Simulation summary

hexagonal antiperovskite Ba3BiN by derived from AMSET without the carriers' screening of phonons (r2SCAN's bands fitted to HSE06's, with spin-orbit coupling), and from the phonons' Boltzmann equation (r2SCAN+rVV10) -> peak p-type ZT at 600 K with the lattice thermal conductivity scaled from 300 K 0.324
chalcopyrite AgGaS2 in I-42d, tetragonal by derived from AMSET without the carriers' screening of phonons (r2SCAN's bands fitted to HSE06's, with spin-orbit coupling), and from the phonons' Boltzmann equation (r2SCAN) -> peak p-type ZT at 600 K with the lattice thermal conductivity scaled from 300 K 0.72
Cu2In2SiS6 in Cc, monoclinic by derived from AMSET without the carriers' screening of phonons (r2SCAN's bands fitted to HSE06's, with spin-orbit coupling), and from the phonons' Boltzmann equation (r2SCAN) -> peak p-type ZT at 600 K with the lattice thermal conductivity scaled from 300 K 0.402
CuPdSbS3 in P212121 by derived from AMSET without the carriers' screening of phonons (r2SCAN's bands fitted to HSE06's, with spin-orbit coupling), and from the phonons' Boltzmann equation (r2SCAN+rVV10) -> peak p-type ZT at 600 K with the lattice thermal conductivity scaled from 300 K 0.56
Bi3InTe6 in R3m by derived from AMSET without the carriers' screening of phonons (r2SCAN's bands fitted to HSE06's, with spin-orbit coupling), and from the phonons' Boltzmann equation (r2SCAN+rVV10) -> peak p-type ZT at 600 K with the lattice thermal conductivity scaled from 300 K 0.258
Ba3Ir(CN)3 in P6_3/m, hexagonal by derived from AMSET without the carriers' screening of phonons (r2SCAN's bands fitted to HSE06's, with spin-orbit coupling), and from the phonons' Boltzmann equation (r2SCAN) -> peak p-type ZT at 600 K with the lattice thermal conductivity scaled from 300 K 0.232
Cu2BeGeS4 in I-4, temperature: 600, bands: hse06, carriers: holes, doping: 19 by derived from AMSET without the carriers' screening of phonons (r2SCAN's bands fitted to HSE06's, with spin-orbit coupling), and from the phonons' Boltzmann equation (r2SCAN) -> peak p-type ZT at 600 K with the lattice thermal conductivity scaled from 300 K 0.268
Rb2Mg2S3 in C2/m by derived from AMSET without the carriers' screening of phonons (r2SCAN's bands fitted to HSE06's, with spin-orbit coupling), and from the phonons' Boltzmann equation (r2SCAN) -> peak p-type ZT at 600 K with the lattice thermal conductivity scaled from 300 K 0.109
Bi4Te3Se3 in R3m, rhombohedral by derived from AMSET without the carriers' screening of phonons (r2SCAN's bands fitted to HSE06's, with spin-orbit coupling), and from the phonons' Boltzmann equation (r2SCAN+D4) -> peak p-type ZT at 600 K with the lattice thermal conductivity scaled from 300 K 0.36
tetragonal TlInSe2 in I4/mcm, tetragonal by derived from AMSET without the carriers' screening of phonons (r2SCAN's bands fitted to HSE06's, with spin-orbit coupling), and from the phonons' Boltzmann equation (r2SCAN+rVV10) -> peak p-type ZT at 600 K with the lattice thermal conductivity scaled from 300 K 0.381
Ge2SiS6 in C2/c by derived from AMSET without the carriers' screening of phonons (r2SCAN's bands fitted to HSE06's, with spin-orbit coupling), and from the phonons' Boltzmann equation (r2SCAN+rVV10) -> peak p-type ZT at 600 K with the lattice thermal conductivity scaled from 300 K 0.173
Na2SiO3 in Cmc2_1, orthorhombic by derived from AMSET without the carriers' screening of phonons (r2SCAN's bands fitted to HSE06's, with spin-orbit coupling), and from the phonons' Boltzmann equation (r2SCAN) -> peak p-type ZT at 600 K with the lattice thermal conductivity scaled from 300 K 0.0288
CuBe2GaTe4 in I-42m, tetragonal by derived from AMSET without the carriers' screening of phonons (r2SCAN's bands fitted to HSE06's, with spin-orbit coupling), and from the phonons' Boltzmann equation (r2SCAN+rVV10) -> peak p-type ZT at 600 K with the lattice thermal conductivity scaled from 300 K 0.122
SrSbO2Cl in Cmcm, orthorhombic by derived from AMSET without the carriers' screening of phonons (r2SCAN's bands fitted to HSE06's, with spin-orbit coupling), and from the phonons' Boltzmann equation (r2SCAN+rVV10) -> peak p-type ZT at 600 K with the lattice thermal conductivity scaled from 300 K 0.057
Cu2MgSiTe4 in I-42m, tetragonal by derived from AMSET without the carriers' screening of phonons (r2SCAN's bands fitted to HSE06's, with spin-orbit coupling), and from the phonons' Boltzmann equation (r2SCAN+rVV10) -> peak p-type ZT at 600 K with the lattice thermal conductivity scaled from 300 K 0.449
Y2TeSe2 in Immm, orthorhombic by derived from AMSET without the carriers' screening of phonons (r2SCAN's bands fitted to HSE06's, with spin-orbit coupling), and from the phonons' Boltzmann equation (r2SCAN) -> peak p-type ZT at 600 K with the lattice thermal conductivity scaled from 300 K 0.13